DFT results

Crystal; Space group; System; Theory; Remark; Result
rhombohedral BiCuRb5As; R3m, #160; -; vdW-DF-cx; doubtful: it includes the strain energy of another functional's geometry; energy of formation -0.37 eV/atom
trigonal Sn4NbS8Se2; P3m1, #156; strained +1.5% in shear between [11-20] and [0001]; BEEF-vdW; -; calculated band gap 0.00 eV
monoclinic InZnGeN3; Cc, #9; -; DFT-PBEsol; -; volume 12.6 Å³/atom
tetragonal CuAg7; P4/mmm, #123; -; DFT-r2SCAN; -; density of states within about 0.2 eV of the Fermi level 0.265 states/eV per atom
trigonal Pt2Ni3Ru; P3m1, #156; -; PET-OMat-S (machine-learned potential); -; bulk modulus 227 GPa
tetragonal Ga4AuPt3Sr2; P-4m2, #115; -; SevenNet-l3i5 (machine-learned potential); -; energy of formation -0.80 eV/atom
PbTa5Ge6; Cmmm; -; DFT-r2SCAN; -; energy of formation 0.15 eV/atom
trigonal Sn3S2Se4; P-3m1, #164; P-3m1-ordered, unlike-pair fraction 33%; HSEsol; -; calculated smallest direct gap 1.586 eV
monoclinic ordered Zr0.5Ti0.5Se2; P2/m, #10; -3% biaxial strain in (001), no Poisson relaxation; rVV10; -; "density of states within about 0.2 eV of the Fermi level 0.233 states/eV per atom; energy relative to the unstrained cell 13.57 meV/atom; mean in-plane stress, positive in tension -3.292 GPa"
hexagonal AgCsAl2O4; P-6m2, #187; -; DFT-PBEsol; -; calculated band gap 0.00 eV
Cd3Zn2Te4Se; Cm; -; vdW-DF; -; mean electron mass 0.07 m_e
tetragonal CoRh4La2As3; P-4m2, #115; -; DFT-PBEsol; -; density of states within about 0.2 eV of the Fermi level 0.686 states/eV per atom
hexagonal BiPbRb; P6_3mc, #186; (11-20) biaxial strain, ε = +1%; evGW0@r2SCAN; -; calculated smallest direct gap 0.568 eV
monoclinic C8H10N2; P2_1/c, #14; pressurized to 8 GPa; r2SCAN+D3(BJ); -; "longest distance from C to its first shell of neighbours 1.152 Å; change in volume -22.66 %"
cubic RuNbLiSi; F-43m, #216; -; SG4; doubtful: the gap is so narrow that the bands may be inverted; hole mass (harmonic mean over directions) 0.597 m_e
orthorhombic Al2Rh3Ir3; Pmmm, #47; -; MACE-MPA-0 (machine-learned potential); -; "shear modulus (Hill average) 97.96 GPa; Young's modulus (Hill average) 260.1 GPa; Poisson's ratio (Hill average) 0.328; longitudinal speed of sound in a polycrystal 5.287 km/s; transverse speed of sound in a polycrystal 2.678 km/s; elastic Debye temperature 368.4 K"
orthorhombic Mo3WS6Se2; Imm2, #44; pressurized to 2 GPa; r2SCAN+D3(BJ); -; hole mass (harmonic mean over directions) 0.687 m_e
Xe; Im-3m; -; rVV10; doubtful; hole mass (harmonic mean over directions) 1.169 m_e
orthorhombic InLuO3; Cmc2_1, #36; -; r2SCAN+D3(BJ); -; energy of formation -2.81 eV/atom
C2H12Ga2N2; P21/c; +1.5% shear strain between [001] and [010]; rVV10; doubtful; hole mass (harmonic mean over directions) 3.418 m_e
orthorhombic MnFe; Pmma, #51; -; DFT-r2SCAN; doubtful; energy of formation 0.54 eV/atom
cubic SnW3; Pm-3n, #223; -; r2SCAN+rVV10; -; calculated band gap 0.00 eV
tetragonal Ni4La2GeSb3; P-4m2, #115; -; DFT-PBEsol; doubtful; density of states within about 0.2 eV of the Fermi level 0.470 states/eV per atom
Pb4SnSe2Te3; R3m; -; DFT-r2SCAN; doubtful; mean electron mass 0.15 m_e